First-principles data

Q: What does AM05 give for trigonal Ni2CoAl3 [P3m1]?
A: The total magnetic moment per atom is 0.2 μB per atom.

Task: estimate the PBEsol result for monoclinic HfSnO4 [Pm] (remark: doubtful: the cells may differ in a second way, such as a distortion that only some of them made, so their differences needn't come from the stated change).
Answer: electron band mass 0.31 m0